DFT results

compound  case  method  remark  isotropic ²⁷Al HFCC [MHz]  axial part b of the aluminum-27 hyperfine interaction (A∥ = A_iso + 2b) [MHz]
corundum (aluminium oxide)  complex of a substitutional Hf impurity at the Al site and an O vacancy defect, charge -2, spin 1/2, about C1 symmetry, nucleus: Al with 5 O at 1.85 to 2.13 Å, 2.59 Å from the atom with the most spin  DD-PBE0 on HSE06 geometries  the isotropic part lacks core polarization  59.7  6.78
AlN (aluminium nitride)  complex of a substitutional Ti impurity at the Al site and a substitutional Zn impurity at the Al site, charge +1, spin 1/2, about Cs symmetry, nucleus: Al with 4 N at 1.87 to 1.90 Å, 1.9 Å from the atom with the most spin, mean of 2 alike  PBEsol on HSE06 geometries  the isotropic part lacks core polarization  -15.2  0.49